Simulation summary

amorphous indium tin zinc oxide (In:Sn:Zn = 1:1:1 in atomic ratio) with interstitial hydrogen, independent structural model 1 with 150 atoms / DFT-r2SCAN (remark: a learned potential made the glass; not checked against measurements; the RPA puts such levels lower in energy; the trap may ionise in a larger cell) / E$_{C}$ − ε(+1/-1) with each charge state at its lowest-energy site: -1.21 eV
polar orthorhombic (Pca21) HfO2 with uncompensated vacancies on 3.12% of the O sites, (111) film at 0% biaxial strain, Hf32O62 cell, uniform polarization reversal with oxygen crossing the cation planes, through Pbcm / HSE06 on r2SCAN+rVV10 geometries (remark: not checked against measurements) / energy barrier for polarization reversal: 183.5 meV per formula unit
amorphous Al2O3 with 7.2 F per nm², F atom (bonded to 2 Al of the surface; F-surface Al 1.75 to 1.78 Å) of reacted F2 (split into 2 × F (on Al)), coverage 0.90 per nm² / HSE06 ΔSCF on r2SCAN+rVV10 geometries (remark: not checked against measurements; one small patch, and a learned potential made the glass; the surface is metastable, as it has a lower form; other products may be lower) / F 1s binding energy shift relative to F bonded to F in gas-phase F$_{2}$: -1.68 eV
amorphous In-Ga oxide (In:Ga = 3:1), O atom (bonded to 2 In and 1 Ga; 3.36 Å from the defect) at interstitial H (charge -1; as a hydroxyl; nearest metals Ga at 2.3 Å, In at 2.6 Å, In at 2.8 Å, Ga at 3.0 Å and In at 3.3 Å) / DFT-r2SCAN (remark: not checked against measurements; a learned potential made the glass; the structure isn't a minimum in HSE06; it may ionize in a larger cell; metals trap two of the electrons, and in HSE06 such forms are almost never as stable as charge +1; includes a lasting rearrangement of the glass; without the cell's charged background, about 0.2 eV higher per unit of positive charge; with the core hole its sign may differ) / O 1s binding energy shift without final-state effects, relative to the O average in the defect-free film: -0.02 eV / O 1s binding energy shift in the initial-state approximation, relative to the same atom without the defect: 0.11 eV
clean GaN(11-20), neutral Ca atom on Ga's site, 1.14 nm² cell / RPBE//r2SCAN+rVV10 (remark: r2SCAN+rVV10 missed its lab check) / E$_{seg}$ (atomic layer 5 → 2, negative = favorable): -0.42 eV / segregation energy from the fifth to the third atomic layer (negative if favorable): -0.24 eV / energy change on moving the substituent from the fifth atomic layer to the fourth (negative if favourable): 0.02 eV
MoO$_{2}$Cl$_{2}$ on m-ZrO$_{2}$(-111) bearing 2.3 singly coordinated OH, 2.3 bridging OH and 2.3 molecular H$_{2}$O per nm², intact molecule, surface coverage 0.75 nm^-2 / r2SCAN+rVV10 (remark: a bond of the surface opens) / shortest bond from adsorbate Mo to surface O: 2.00 Å / shortest bond from adsorbate O to surface Zr: 2.23 Å / shortest H-bond distance r(H···Cl), surface O-H donor: 2.04 Å / largest Δd(Mo-Cl) on adsorption: 0.324 Å / largest Δd(Mo-O) on adsorption: 0.089 Å
Te-site-doped 2H-MoTe$_{2}$ (P63/mmc) with an atomic ratio I/(Te + I) of 1% (2.6×10²⁰ cm⁻³), non-SOC calculation, bulk layered phase, ordered array of charge-neutral dopants, undoped lattice constants from r2SCAN+rVV10 / r2SCAN on r2SCAN+rVV10 geometries (remark: not checked against measurements) / root-mean-square matrix element for electron scattering by dopants, multiplied by the cell volume, at wavevector transfer 0.71 Å⁻¹ and 0.00 eV from the band edge: 27 eV Å³
gas-phase reaction e + Cu(O$_{2}$CH)$_{2}$ → Cu(O$_{2}$CH)⁻ + O$_{2}$CH (dissociative attachment, rearranged anion) / CCSD(T)//ωB97X-D3(BJ) (remark: not checked against measurements) / thermodynamic threshold (T = 0 K): 2.56 eV